Simulation summary

| crystal | symmetry | system | theory | surface energy [J/m2] |
|---|---|---|---|---|
| marcasite-type RuTe2 | Pnnm | (010) surface, 16.0 Å film | PET-OMat-S (machine-learned potential) | 0.84 |
| AuGaPAs | R3m | (11-20) surface, 3.9 Å film | PET-OMAD-S (machine-learned potential) | 0.58 |